Simulation summary

DFT (PBEsol) predicts that SnRu6VTi2Ge2 in I4/mmm (remark: the magnetic order is undecided) has a net magnetization of 0.00 μ_B/atom.
DFT (r2SCAN) predicts that CoNi3Be4 in R3 has a net magnetization of 0.00 μ_B/atom.